tetragonal Sc-Ir-In compound Sc₄IrIn₃ (#123); DFT (r2SCAN) (remark: metallic, and in good metals electrons carry most of the heat); Pugh ratio (K/G) 1.73; longitudinal sound velocity 4.54 km s⁻¹; transverse sound velocity 2.59 km s⁻¹; average sound velocity 2.88 km s⁻¹; Debye characteristic temperature 312 K; κph,min 0.71 W/(m K)
β-magnesium molybdate; DFT (r2SCAN); Pugh ratio (K/G) 2.73; longitudinal sound velocity 6.05 km s⁻¹; transverse sound velocity 3.00 km s⁻¹; average sound velocity 3.37 km s⁻¹; Debye characteristic temperature 422 K; κph,min 1.2 W/(m K)
beta-rubidium oxalate; DFT (r2SCAN); Pugh ratio (K/G) 2.80; longitudinal sound velocity 3.77 km s⁻¹; transverse sound velocity 1.86 km s⁻¹; average sound velocity 2.08 km s⁻¹; Debye characteristic temperature 246 K; κph,min 0.65 W/(m K)
monoclinic SrAgSbTe₃ (#11); r2SCAN+rVV10; Pugh ratio (K/G) 1.98; longitudinal sound velocity 3.16 km s⁻¹; transverse sound velocity 1.73 km s⁻¹; average sound velocity 1.93 km s⁻¹; Debye characteristic temperature 182 K; κph,min 0.37 W/(m K)
La2S3 (Pnma); r2SCAN+rVV10; Pugh ratio (K/G) 2.00; longitudinal sound velocity 5.02 km s⁻¹; transverse sound velocity 2.75 km s⁻¹; average sound velocity 3.07 km s⁻¹; Debye characteristic temperature 312 K; κph,min 0.68 W/(m K); vs measured: Debye temperature 317 K (α)
rhombohedral magnesium sulfide (MgS) (#160); DFT (r2SCAN); Pugh ratio (K/G) 2.83; longitudinal sound velocity 6.54 km s⁻¹; transverse sound velocity 3.20 km s⁻¹; average sound velocity 3.60 km s⁻¹; Debye characteristic temperature 379 K; κph,min 0.90 W/(m K)
cubic W-Cr compound WCr₂ (#227); DFT (r2SCAN) (remark: metallic, and in good metals electrons carry most of the heat); Pugh ratio (K/G) 3.84; longitudinal sound velocity 5.68 km s⁻¹; transverse sound velocity 2.50 km s⁻¹; average sound velocity 2.82 km s⁻¹; Debye characteristic temperature 358 K; κph,min 1.1 W/(m K)
orthorhombic SrPd₅As₂ (strontium palladium arsenide) (#71); DFT (r2SCAN) (remark: metallic, and in good metals electrons carry most of the heat); Pugh ratio (K/G) 4.09; longitudinal sound velocity 4.07 km s⁻¹; transverse sound velocity 1.75 km s⁻¹; average sound velocity 1.98 km s⁻¹; Debye characteristic temperature 224 K; κph,min 0.61 W/(m K)
tetragonal Ru₂NbGe (ruthenium niobium germanide) (#139); DFT (r2SCAN) (remark: metallic, and in good metals electrons carry most of the heat); Pugh ratio (K/G) 3.02; longitudinal sound velocity 5.89 km s⁻¹; transverse sound velocity 2.82 km s⁻¹; average sound velocity 3.18 km s⁻¹; Debye characteristic temperature 386 K; κph,min 1.1 W/(m K)
orthorhombic Sc-Co-Zn compound ScCoZn (#74); DFT (r2SCAN) (remark: metallic, and in good metals electrons carry most of the heat); Pugh ratio (K/G) 2.04; longitudinal sound velocity 5.42 km s⁻¹; transverse sound velocity 2.95 km s⁻¹; average sound velocity 3.29 km s⁻¹; Debye characteristic temperature 397 K; κph,min 1.0 W/(m K)
tetragonal La-Pd-Ag-Zn compound La₂Pd₃AgZn₄ (#115); DFT (r2SCAN) (remark: metallic, and in good metals electrons carry most of the heat); Pugh ratio (K/G) 6.31; longitudinal sound velocity 3.71 km s⁻¹; transverse sound velocity 1.34 km s⁻¹; average sound velocity 1.52 km s⁻¹; Debye characteristic temperature 168 K; κph,min 0.49 W/(m K)
hexagonal Hf-Cu-Zn compound HfCuZn (#189); DFT (r2SCAN) (remark: metallic, and in good metals electrons carry most of the heat); Pugh ratio (K/G) 2.14; longitudinal sound velocity 4.57 km s⁻¹; transverse sound velocity 2.45 km s⁻¹; average sound velocity 2.74 km s⁻¹; Debye characteristic temperature 326 K; κph,min 0.84 W/(m K)